W(110) (clean surface), MoCl5 adsorbed on a full inhibitor layer of p-toluidine (bound by toluidine → C7H8N* + ½ H2; 2.0 per nm²), 1.48 nm² supercell by r2SCAN+rVV10 (remark: not checked against measurements; the adsorbed precursor is ionized, so this holds only at about one per cell) -> energy change on adsorption of the intact molecule (negative if bound) -3.10 eV
methylated amorphous SiO2 with 2.8 Si-CH3/nm² and 1.4 OH/nm² (model of SiOCH), (1-ethyl-1,4-cyclohexadiene)(ethylbenzene)ruthenium adsorbed on a full inhibitor layer of bis(dimethylamino)dimethylsilane (bound by SiMe2(NMe2)2 + H* → SiC4H12N* + C2H7N; 0.7 per nm²), 1.45 nm² supercell by rev-vdW-DF2//r2SCAN+rVV10 (remark: not checked against measurements; one patch of a glass that a learned potential made; the slab may have a lower form) -> energy change on adsorption of the intact molecule (negative if bound) -0.65 eV